Calculated properties

Co3Ru in #187 by r2SCAN (remark: without LO-TO splitting) -> highest phonon wavenumber at q = 0 (without LO–TO splitting) 252 cm^-1
Co2Si3 in #116 by r2SCAN (remark: has imaginary modes; without LO-TO splitting) -> highest phonon wavenumber at q = 0 (without LO–TO splitting) 468 cm^-1